a (010)-oriented orthorhombic MgZrNi₂ surface (Amm2, orthorhombic) (6.7 Å film) was studied in DFT (r2SCAN), where its electron work function equals 3.63 eV.

A two-dimensional (2D) nanosheet of orthorhombic NbNiTe₅ (Cmcm, orthorhombic) (2 layers) was studied in rVV10, where its electron work function equals 4.91 eV.

The (001) surface of Ti5TaRu6 (Immm) (6.5 Å film) was studied in hybrid DFT (HSE06), where its electron work function equals 4.57 eV.

a (100)-oriented tetragonal AuAg₈ surface (I4/mmm, tetragonal) (8.6 Å film) was studied in DFT (PBEsol), where its electron work function equals 4.27 eV.

a (101)-oriented tetragonal YNi₂Zn₄ surface (I4/mmm, tetragonal) (11.7 Å film) was studied in DFT-LDA, where its electron work function equals 4.09 eV.

a (11-20)-oriented trigonal MgYPt₂Si₂ surface (P-3m1, trigonal) (4.2 Å film) was studied in v2-sregTM, where its electron work function equals 4.19 eV.

Within HSE03, a (001)-oriented monoclinic NbV₂Ga₂ surface (C2/m, monoclinic) (9.7 Å film) (remark: doubtful) is found to have an electron work function of 2.89 eV.

Within MS-PBEl, a (001) film of VW (about 9 Å thick ({110} on the underlying cubic axes), with Cr for the outermost V) is found to have an electron work function of 4.59 eV.